DFT results

| Compound | System | Theory | Remark | Shortest adsorbate–surface O–Ta distance (O of the adsorbate, Ta of the surface) [Å] | Shortest adsorbate–surface O–H distance (O of the adsorbate, H of the surface) [Å] | Relative lengthening of the molecule's most elongated Si-O bond upon adsorption [%] | Adsorbate net charge from Bader analysis [e] |
|---|---|---|---|---|---|---|---|
| amorphous Ta2O5 with 4.7 OH per nm² | trimethoxy(propyl)silane adsorbed, 1.27 nm² cell | r2SCAN+rVV10 | one patch of a glass that a learned potential made; the slab has a lower form | 2.35 | 1.84 | 4 | 0.08 |